According to r2SCAN meta-GGA, K4Sn2Ge2As2SbP (space group Pm) (superlattice with 2/2 periodicity) has a hole mass (harmonic mean over directions) of 0.422 m_e. At the TASK level, lead(II) oxide (space group Pmn21) shows a hole mass (harmonic mean over directions) of 1.887 m_e. At the SCAN+rVV10 level, ZrSnO4 (space group Cmmm) (1 + 1 superlattice) shows a hole mass (harmonic mean over directions) of 1.695 m_e. According to mBJ, RbAgCdSe2 (space group I-4m2) (remark: doubtful) has a hole mass (harmonic mean over directions) of 1.643 m_e.